Calculated properties

formula  system  functional  remark  result
the gas-phase ligand exchange Co(CH2CHCH2)(CO)3 + Zn(C2H5)2 → Co(C2H5)(CO)3 + Zn(CH2CHCH2)(C2H5)  -  transition-state theory with Eckart tunneling on ωB97M-V//ωB97X-D3(BJ)  not checked against measurements  decadic logarithm of the fraction of reactive collisions in the infinite-pressure limit at 100 °C -14.0; decadic logarithm of the fraction of reactive collisions in the infinite-pressure limit at 200 °C -12.5; decadic logarithm of the fraction of reactive collisions in the infinite-pressure limit at 300 °C -11.5; decadic logarithm of the fraction of reactive collisions in the infinite-pressure limit at 400 °C -10.8
reaction of AlH(CH3)2 with SiH2Cl2 to form AlH(SiHCl2)(CH3) and CH4 in the gas phase  -  transition-state theory with Eckart tunneling on ωB97M-V//ωB97X-D3(BJ)  not checked against measurements  decadic logarithm of the fraction of reactive collisions in the infinite-pressure limit at 100 °C -23.2; decadic logarithm of the fraction of reactive collisions in the infinite-pressure limit at 200 °C -19.5; decadic logarithm of the fraction of reactive collisions in the infinite-pressure limit at 300 °C -17.0; decadic logarithm of the fraction of reactive collisions in the infinite-pressure limit at 400 °C -15.2
ligand-exchange pathway from SiH2Cl2 + AlI3 to SiH2ClI + AlClI2 in the gas phase  -  transition-state theory with Eckart tunneling on ωB97M-V//ωB97X-D3(BJ)  not checked against measurements  decadic logarithm of the fraction of reactive collisions in the infinite-pressure limit at 100 °C -11.7; decadic logarithm of the fraction of reactive collisions in the infinite-pressure limit at 200 °C -10.4; decadic logarithm of the fraction of reactive collisions in the infinite-pressure limit at 300 °C -9.6; decadic logarithm of the fraction of reactive collisions in the infinite-pressure limit at 400 °C -9.0
β-Si3N4(0001) with 6.0 OH and 6.0 NH per nm²  reaction O-H* + MoCl5 → O-MoCl4* + HCl, 1.50 nm² cell, gas at 10 Pa  transition-state theory on HSE06-D3(BJ)//r²SCAN+rVV10  r2SCAN+rVV10 missed its lab check on sticking probabilities; a higher saddle may lie on the way; the slab has a lower form  log10 of the reaction probability per surface collision at 250 °C -4.6